Q: What does r2SCAN + T-matrix and Boltzmann transport give for H at an interstitial site in cubic gallium(III) antimonide (defect charge +1, carrier-phonon scattering not included) (remark: this method missed its lab check on dopants that give free carriers; the defect's scattering is probably a little low; rough, as an atom is too loosely held to be harmonic)?
A: The n$_{defect}$ for a 10% reduction in κ$_{L}$ at 300 K is 2.1e+19 cm^-3 and the n$_{defect}$ for a 50% reduction in κ$_{L}$ at 300 K is 3.6e+20 cm^-3.